Computed values

| compound | symmetry | case | theory | remark | result |
|---|---|---|---|---|---|
| freestanding (001)-oriented monoclinic Hf₀.₅Zr₀.₅O₂ (P21/c) thin film with a thickness of 6 cation layers | - | Hf and Zr in alternate planes, with 1 × (3 O replaced by 2 N) on each face per 27 Å² cell | r2SCAN+rVV10 | not checked against measurements | surface stress f along the 5.11 Å cell axis (f > 0 for tension) -1.27 N/m; tension-positive surface stress at right angles to the cell's 5.11 Å side 3.33 N/m; absolute value of the shear surface stress τxy with x parallel to the 5.11 Å lattice vector 3.45 N/m |
| AlI₃ on the (111) surface of copper | - | - | rev-vdW-DF2 | - | minimum adsorbate–surface Al–Cu distance 2.49 Å; minimum adsorbate–surface I–Cu distance 2.76 Å; longest Al-I bond length in the adsorbate 2.98 Å |
| Sc-substituted wurtzite GaN (41.7% cation-site substitution) | - | (0001) film at +2% biaxial strain, one quasi-random Ga28Sc20N48 cell | DFT (LDA) | not checked against measurements | stiffened longitudinal acoustic velocity along c 6.51 km/s |
| isolated neutral Ne–Pt diatomic system | - | lowest electronic state found, head-on collision, by centre-of-mass energy | scalar-relativistic CCSD(T) | not checked against measurements | classical turning point at 300 eV 0.739 Å; classical turning point at 1000 eV 0.524 Å; classical turning point at 3000 eV 0.3584 Å |
| perovskite-type BaZrO₃ | - | (110) film at +2% biaxial strain, space group Ibam | DFT-PBEsol | not checked against measurements | calculated band-gap energy 3.03 eV |
| clean ruthenium (0001) surface | - | ordered monolayer of the alcohol C12H26O (R-OH → RO* + ½ H2, R = dodecyl), 5.29 molecules per nm², 1 per cell | rev-vdW-DF2 | this kind of calculation missed its lab check; such tilts were far too large | off-normal tilt of the molecular chains 7 ° |
| OH-covered Cu₂O(100) (5.6 bridging OH per nm²), a model for native Cu oxide | - | tetrakis(dimethylamido)hafnium adsorbed on a full inhibitor layer of ethanol (bound by EtOH + OH* → C2H5O* + H2O; 5.6 per nm²), 1.43 nm² cell | transition-state theory on optB88-vdW//r2SCAN+rVV10 | not checked against measurements; with estimated vibrations | 150 °C rate constant for desorption as the intact molecule, as log10(k/s⁻¹) 11.0; 250 °C rate constant for desorption as the intact molecule, as log10(k/s⁻¹) 12.5 |
| nitrogen substituting for oxygen in amorphous indium zinc oxide with In:Zn = 1:3 | - | mean over sites | HSE06 (relaxed in HSE06) | a learned potential made the glass; not checked against measurements, and a related check on crystals missed | effective electron correlation energy (U) -0.17 eV |
| isolated neutral Tc–Cs diatomic system | - | lowest electronic state found, head-on collision, by centre-of-mass energy | scalar-relativistic PBE0 | not checked against measurements | classical turning point at 1000 eV 0.716 Å; classical turning point at 3000 eV 0.515 Å |
| gaseous Ta(NEt2)3 | - | name: tris(diethylamido)tantalum | ωB97M-V without VV10//ωB97X-D3(BJ) | not checked against measurements | electronic contribution to the mean static polarizability 35.0 Å3 |
| zinc-blende AlAs | - | argon at an interstitial site (Arᵢ) | r2SCAN with HSE06 band edges | a lower state may be missing | only stable charge state 0.00 e |
| non-crystalline Al₂O₃ layer over a non-crystalline SiO₂ underlayer | - | mean line of the regular Si atoms inside the amorphous SiO2 in a stack | PBEsol ΔSCF on HSE06 geometries | one small model of the interface | ECL(Si 2p) − E_VBM(a-Al₂O₃) on a binding-energy scale calibrated to one measured line 101.13 eV |
| monoclinic (P21/c) Hf0.75Zr0.25O2 with La on 6.25% of the cation sites and compensating vacancies on 1.56% of the O sites | - | stress-free, one quasi-random Hf23Zr7La2O63 cell | DFT (LDA) | not checked against measurements | minimum pseudocubic lattice parameter 5.078 Å; bpc (apc ≤ bpc ≤ cpc) 5.191 Å; largest pseudocubic lattice parameter 5.228 Å |
| Al₂O₃(s) | R-3c | etch reaction 1/2 Al2O3(s) + 3 HCl(g) + NH3(g) → AlCl3(NH3)(g) + 1.5 H2O(g) | ωB97M-V//r2SCAN+rVV10 | only r2SCAN+rVV10 has a lab check's verdict | overall reaction energy per removed atom -0.08 eV |
| 5-layer MoS₂ slab with the stacking sequence AbA-CaC-AcA-CaC-AbA | - | sites lettered from the bottom, anions in capitals | r2SCAN+rVV10 | - | perpendicular separation of neighbouring atomic planes across the gap between layers 1 and 2 from the bottom 3.098 Å; perpendicular separation of neighbouring atomic planes across the gap between layers 2 and 3 from the bottom 3.109 Å; perpendicular separation of neighbouring atomic planes across the gap between layers 3 and 4 from the bottom 3.109 Å; perpendicular separation of neighbouring atomic planes across the gap between layers 4 and 5 from the bottom 3.098 Å |
| elementary step COH* → OH* + C* on Al-terminated θ-phase CuAl₂(001) | - | - | r2SCAN+rVV10//rev-vdW-DF2 | not checked against measurements | ΔE_rxn (species adsorbed separately) -1.81 eV |
| O-deficient orthorhombic Pca2_1 HfO₂ with uncompensated vacancies on 1.56% of the O sites | - | stress-free, Hf32O63 cell | DFT-PBEsol | not checked against measurements | mean static relative permittivity at constant strain 22.3; average ion-clamped dielectric constant ε∞ 5.33; clamped static relative permittivity along a (long axis) 20.1; static dielectric constant along b at fixed strain 24.7; clamped static relative permittivity along the polar axis c 22.2 |
| a-InGaZnO₄ | - | O atom (neighbours Ga at 1.87 Å (which has 4 O), Zn at 1.94 Å (5 O), Zn at 2.07 Å (4 O)), defect-free, quenched sample 5, 1 eV broadening, energy scale calibrated to ZnO's measured peak | LAK with a full core hole on r2SCAN geometries | not checked against measurements; a learned potential made the glass | cross section at the 1st of 3 maxima in the O K-edge NEXAFS spectrum 1.25 Mb; O K-edge XAS peak cross-section (peak 2 of 3) 0.50 Mb; O K-edge XANES peak cross-section (peak 3 of 3) 0.58 Mb |
| stack of Si3N4 on the polar faces of Al0.25Ga0.75N | - | interface 2, the N face, (000-1), of Al0.25Ga0.75N against Si3N4 | HISS | one small model of the interface; the same calculation in HSE06 missed its lab check | VBM difference, Al₀.₂₅Ga₀.₇₅N minus amorphous Si₃N₄ -0.45 eV; conduction-band discontinuity ΔEc, amorphous Si₃N₄ minus Al₀.₂₅Ga₀.₇₅N 1.12 eV |
| substitutional Si on Ti sites at the (113) twin boundary of C54-TiSi₂ | - | substituting on the most open Ti site, one antisite atom per 0.72 nm², with a the shortest axis and c the longest | DFT-r2SCAN | not checked against measurements; the antisite atom relaxes over 1 Å off that site | segregation energy E_seg (zero: solute substituting in bulk TiSi₂, negative: bound) -1.78 eV |
| bare TiN(100) | - | reaction Mo(C6H6)2 → C12H11Mo* + H* (by C-H scission, on the surface's metal atoms) at a full inhibitor layer of bis(dimethylamino)dimethylsilane (bound by SiMe2(NMe2)2 → SiC4H12N* + C2H6N*; 1.1 per nm²), less one molecule per cell,, 1.78 nm² cell, gas at 10 Pa | transition-state theory on r2SCAN+rVV10 | not checked against measurements; a structure isn't fully relaxed; its electronic state is in doubt; with estimated vibrations | log10 of the reaction probability per impingement at T = 250 °C -9.5 |
| Al1 Pd2 Sr2 | Fdd2, #43 | r2SCAN structure, axes c < a < b | LAK | - | ballistic conductance per unit area across the (001) plane 0.189 ×10¹⁵ S/m²; ballistic conductance per unit area across the (100) plane 0.218 ×10¹⁵ S/m²; ballistic conductance per unit area across the (010) plane 0.290 ×10¹⁵ S/m²; ballistic conductance per unit area across the (110) plane 0.242 ×10¹⁵ S/m²; ballistic conductance per unit area across the (101) plane 0.203 ×10¹⁵ S/m²; ballistic conductance per unit area across the (011) plane 0.210 ×10¹⁵ S/m² |
| pristine Mo(110) | - | reaction Mo(NtBu)2(NMe2)2 → Mo(NtBu)2(NMe2)* + NMe2* (Mo(NtBu)2(NMe2)2 = bis(tert-butylimido)bis(dimethylamido)molybdenum) at a full inhibitor layer of 3-hexyne (bound by hexyne → C6H9* + ½ H2; 3.3 per nm²), less one molecule per cell,, 1.54 nm² cell, gas at 10 Pa | transition-state theory on optB88-vdW//r2SCAN+rVV10 | not checked against measurements; a product has no bond to the surface, and might desorb; from a constrained structure, not a true saddle; with estimated vibrations | log10 of the net rate per site in s⁻¹ at 150 °C, ignoring competing reactions -30.9; log10 of the net rate per site in s⁻¹ at 250 °C, ignoring competing reactions -26.4; log10 of the net rate per site in s⁻¹ at 350 °C, ignoring competing reactions -23.3 |
| N atom transfer from adsorbed CH₃C(CH₂)(CH₃)N to the Si-terminated Mo₅Si₃(110) surface, leaving CH₃C(CH₂)CH₃* | - | - | harmonic transition-state theory on r2SCAN+rVV10//rev-vdW-DF2 | the same calculation in rev-vdW-DF2 missed its lab check on barriers | log10 k_fwd (s⁻¹) at 200 °C 3.2; log10 k_fwd (s⁻¹) at 300 °C 5.1; log10 k_fwd (s⁻¹) at 400 °C 6.5; common logarithm of the rate constant of the back reaction in s⁻¹ per site, at 300 °C and unit coverages 1.6 |